Calculated properties

crystal & case & theory & γ_surf [J m-2] & measured \\
\hline
rutile-type SiO2 & (100) face, film thickness 12.7 Å & LDA & 1.74 & SiO2 (amorphous): mean surface energy = 0.26 J/m² (296 K, total surface energy, anhydrous, heat of solution) \\